Simulation summary

## H-Ge(111) surface with each top Ge atom singly terminated, etch step (*Ge)SiH3 + H2O(g) → *GeH + SiH3(OH)(g) (H2O breaking the last Si-Ge back bond), 1.25 nm² cell
HSE06-D3(BJ)//r2SCAN+rVV10 results
remark: its k-points omit Γ, so the gap may be too wide
lowest unoccupied level of the slab (after the step, with any gaseous product gone, relative to vacuum): -3.05 eV

## hydroxylated monoclinic HfO2(-111), with 2.3 terminal OH and 2.3 bridging OH per nm², reaction O-H* + O-WF5* → (O)2WF4* + HF (later ligand exchange; following O-H* + WF6 → O-WF5* + HF; the grafted W is bonded to two O of the surface), 1.31 nm² cell
HSE06-D3(BJ)//r2SCAN+rVV10 results
lowest unoccupied level of the slab (after the step, with any gaseous product gone, relative to vacuum): -4.30 eV

## OH-terminated α-cristobalite SiO<sub>2</sub>(101) with 4.9 OH nm⁻² as single silanols, reaction O-Ti(OEt)3* + H → O-Ti(OEt)2* + EtOH (ligand's removal by a hydrogen atom; following O-H* + Ti(OEt)4 → O-Ti(OEt)3* + EtOH; the grafted Ti is bonded to one O of the surface), 1.63 nm² cell
HSE06-D3(BJ)//r2SCAN+rVV10 results
lowest unoccupied level of the slab (after the step, with any gaseous product gone, relative to vacuum): -1.26 eV